Calculated properties

| formula | symmetry | case | theory | longest Sr bond length in the first coordination shell [Å] | strain along the (010) plane normal [%] |
|---|---|---|---|---|---|
| ordered Sr0.5Ca0.5AlSiO4F | C2 | -1.5% biaxial strain in the (010) plane | DFT-r2SCAN | 2.613 | 0.732 |